Calculated properties

compound & system & functional & remark & highest-frequency H vibrational mode (harmonic) [cm-1] & net Bader charge of H [e] \\
\hline
a-InGaZnO4 (cooled at 270 K/ps) with interstitial H & two H–Ga bonds (1.67 Å, 1.81 Å), first O neighbour of H at 2.28 Å, defect in the -1 charge state & r2SCAN & a learned potential made the glass; this method's wavenumbers just missed their lab check & 1586 & -0.48 \\